ordered SiTe0.5S1.5 (#5), neutral S-on-Te antisite, 36 atoms per supercell, pure elements as reference by WC (remark: doubtful: it includes the strain energy of another functional's geometry) -> formation energy -0.84 eV
ordered Mg0.5Zn0.5Ga2O4 (#216), neutral O-site vacancy (next to 3 Ga and 1 Zn), 28 atoms per supercell, pure elements as reference by DFT (PBEsol) -> formation energy 4.99 eV
ordered In0.75Ga0.25Se0.5S0.5 (#156), neutral S-on-Se antisite (site 2 of 2), 32 atoms per supercell, pure elements as reference by PBEsol+D3 (remark: doubtful: it includes the strain energy of another functional's geometry) -> formation energy -0.25 eV
Ge3Bi2Te6 (#8), neutral Ge-site vacancy (site 2 of 3), 33 atoms per supercell, pure elements as reference by rVV10 -> formation energy 0.89 eV
Hg2Cd4STe5 (#156), neutral Hg-on-Te antisite (site 4 of 5), 36 atoms per supercell, pure elements as reference by DFT (PBEsol) (remark: doubtful: it includes the strain energy of another functional's geometry) -> formation energy 2.35 eV
Al3NP2 (#21), neutral N-on-P antisite (site 1 of 3), 24 atoms per supercell, pure elements as reference by DFT (PBEsol) -> formation energy -0.66 eV
MoN (#156), neutral O interstitial, 36-atom simulation cell, Mo-rich chemical potentials by DFT (PBEsol) -> formation energy 3.71 eV
ordered Sn0.75Ge0.25O2 (#71), neutral Sn-site vacancy (site 2 of 2), 24 atoms per supercell, pure elements as reference by PBE+D3 (remark: doubtful: it includes the strain energy of another functional's geometry) -> formation energy 10.75 eV